Calculated properties

## aqueous cleavage of the Si-O bond of Si(OH)2-O in the ring Si(OH)2O(SiH2O)4 (a cluster model of SiO2) by OH⁻, microsolvated by 3 extra waters, 1 mol/L etchant, associative route
LC-ωPBE-D3(BJ)/SMD//B3LYP-D4 results
remark: this method missed its lab check
activation free energy at 25 °C (largest rise from the reactants or any earlier minimum): 65.4 kJ mol⁻¹
log10 k (Eyring, per bond, k in s⁻¹, 25 °C, 1 M etchant): 1.3

## Al3Sc (Pm-3m), Mg on Sc's site
RPBE results
remark: not checked against measurements
formation energy relative to the most stable Mg site in the extreme Al-rich limit, where a native defect has zero formation energy: 0.00 eV
formation energy relative to the most stable Mg site in the extreme Sc-rich limit, where a native defect has zero formation energy: 2.33 eV
relative formation energy of Mg (most stable site = 0) at chemical potentials midway between the two limits: 0.85 eV

## aqueous cleavage of the Si-H bond of Si(SiH3)3-H (a cluster model of silicon) by acid hydrolysis with H3O⁺, reactants plus 3 explicit H2O, etchant conc. 1 M, direct non-adduct route
DLPNO-CCSD(T)/CBS//B3LYP-D4 plus ωB97M-V/SMD solvation results
remark: this method missed its lab check; probably too high, as the hydronium must stay beside the bond
reactant-complex free energy at 25 °C, referenced to the free reactants: 38.4 kJ mol⁻¹
ΔG‡ vs. separated reactants (Si–O formation, Si–H cleavage, 3 H transfers, 25 °C): 150.5 kJ mol⁻¹
Gibbs energy ΔG of the post-reactive complex relative to the reactants at infinite separation (25 °C): 11.1 kJ mol⁻¹

## beta-Ga2O3 (C2/m), gallium vacancies, Ga_oct site, q = -3, 1×10²⁰ defects cm⁻³, without phonon-electron scattering, cell with b < c < a
PBEsol (partly with r2SCAN force constants) + T-matrix and Boltzmann transport results
remark: the same calculation in r2SCAN missed its lab check on dopants that give free carriers; the defect's scattering is probably a little low; a lower structure may have been missed; this charge state may not be the stable one
κph (∥ a, 300 K): 9.61 W m⁻¹ K⁻¹
phonon thermal conductivity in the b direction at 300 K: 15.0 W m⁻¹ K⁻¹
lattice thermal conductivity κL along c* at 300 K: 13.1 W m⁻¹ K⁻¹

## gaseous SiH3(CH2Ph), name: (benzyl)silane
ωB97M-V//ωB97X-D3(BJ) results
ΔE for cation relaxation from the neutral equilibrium structure: -0.29 eV

## gas-phase ligand exchange Rh(acac)(cod) + BH3 → RhH(cod) + BH2OC(CH3)(CHC(CH3)(O)), acac: acetylacetonate, cod: 1,5-cyclooctadiene
ωB97M-V//ωB97X-D3(BJ) results
remark: not checked against measurements; a lower saddle may exist
relative enthalpy ΔH of the singlet TS in step 2 of 2 at 298 K (separated reactants as zero): -3.0 kJ mol⁻¹

## Si–Si backbond rupture by F⁻ in an aqueous medium at a Si(100) site modeled as Si(OH)F-Si on an edge of a Si10 cage with H termination, microsolvated by 3 extra waters, 1 mol/L etchant, associative route
ωB97M-V/C-PCM//B3LYP-D4 results
remark: this method missed its lab check; in ωB97M-V/SMD it lies below a neighboring minimum, so is no barrier from that side
ΔG‡(TS1) vs. separated reactants (Si–F formation, 25 °C): 21.7 kJ mol⁻¹

## Al (Fm-3m), (111) cleavage through a layer of substitutional Ir on Al sites, 1 Ir per 4 primitive in-plane unit cells (planar density 3.63 × 10¹⁴ cm⁻²), electrically neutral cell, fracture plane between layers initially 2.30 Å apart
PBEsol on rescaled r2SCAN geometries results
remark: not checked against measurements
change in unrelaxed cleavage energy per Ir atom with respect to the pristine crystal: 0.69 eV
maximum traction under rigid separation (estimated at the r2SCAN peak-traction opening): 15.6 GPa
estimated change in peak cohesive stress (σ_max − σ_max,pure)/σ_max,pure at the r2SCAN peak-traction opening: 28.4 %